rhombohedral La₄Zn₂In intermetallic (R3̄m, No. 166); HSE06; DOS near EF (about ±0.4 eV) 0.841 states/eV per atom